Simulation summary

crystal  case  theory  Bader charge on Co [e]  bond length from the Co atom to its nearest bonded surface atom [angstrom]
CoCl2(10-14) with a single CoCl2 unit added  added Co atom (originally bonded to 4 Cl), surface area of 1.49 nm² per cell  r2SCAN+rVV10  1.16  2.26